Calculated properties

Within r2SCAN meta-GGA, triclinic Ba2Sr8Pd (P-1, No. 2) is found to have a mean Bader basin volume (Ba) of 58.2 Å³, a mean Bader basin volume (Sr) of 51.8 Å³ and a mean Bader basin volume (Pd) of 64.8 Å³.